Simulation summary

We ran AM05 on a neutral Al-on-P antisite defect (AlP) in SrAl2P2 (space group P63/mmc) (calculated in a cell of 40 atoms) (remark: doubtful: the moment doesn't fit the electron count, so bands are partly filled on this k-mesh) and found that its computed gap between filled and empty levels is 0.000 eV.
When a Na dopant on a Li site (NaLi) in LiLuNiGe (space group F-43m) (1 in every 8 substituted) is calculated with PBEsol, the computed gap between filled and empty levels is 0.575 eV.
We ran LDA on a neutral Ge vacancy (site 2 of 7) in Ge7Si3 (space group Cm) (30-atom cell) and found that its computed gap between filled and empty levels is 0.000 eV.
We ran r2SCANh on Sn substituting for P in CsNaCuP (space group P21/m) (1 in 8) and found that its computed gap between filled and empty levels is 0.636 eV, its net spin moment of the cell is 1 μB and its largest spin moment on one atom is 0.149 μB.